Calculated properties

With DFT-r2SCAN, we obtain for a Zn atom (bonded to 4 O; 2.54 Å from the defect) at an O vacancy (charge +2; the missing O was bonded to 2 In and 2 Zn; nearest metals Zn at 2.1 Å, In at 2.2 Å, In at 2.3 Å, Zn at 2.5 Å and Ga at 2.7 Å) in a-InGaZnO₄ cooled at a rate of 3 × 10¹² K/s (remark: not checked against measurements; a learned potential made the glass; includes a lasting rearrangement of the glass; without the cell's charged background, about 0.2 eV higher per unit of positive charge; with the core hole its sign may differ) an initial-state ΔBE(Zn 1s) vs. the Zn mean in the defect-free film of 0.31 eV and a Zn 1s BE shift (initial state only, same atom, defective minus pristine) of 0.16 eV.
Calculations on zirconium-site calcium adjacent to oxygen-site carbon in monoclinic zirconia (P2₁/c) (charge -1, spin 1/2, on the O site with 3 Zr at a mean 2.09 Å, about C1 symmetry, nucleus: C with 1 O at 1.44 Å and 2 Zr at 2.15 to 2.25 Å, part of the defect and with the most spin) with r²SCAN on HSE06 geometries (remark: in a test radical the isotropic part was over 25% off the all-electron value) yield an isotropic ¹³C hyperfine coupling constant of 141 MHz and a dipolar ¹³C hyperfine coupling constant T (A∥ = a_iso + 2T) of 63.1 MHz.
Calculations on dissolved Ga in Ni2Si (Pnma) (rich limits set by the pure elements or spontaneous vacancies, ignoring other compounds) with PBEsol on r²SCAN geometries (remark: the same calculation in r2SCAN missed its lab check) yield an activation energy for Ni-vacancy-mediated diffusion at equilibrium under Ni-rich conditions, referenced to the most stable site of 5.20 eV and a Si-rich equilibrium activation enthalpy of diffusion via V_Ni, with its most stable site as the zero of energy of 1.45 eV.
Calculations on a Si atom (bonded to 4 O, and to W of the surface) of intact adsorbed Si(OEt)4 on clean W(110) (coverage = 0.88/nm2) with r²SCAN ΔSCF on r²SCAN+rVV10 geometries (remark: its lab check passed, but had no case like this; partly dissociated, with a bond stretched by over 18%; at best metastable, as a reacted form is lower) yield a Si 2p3/2 BE (vs. EF, one-point calibration to experiment) of 101.67 eV.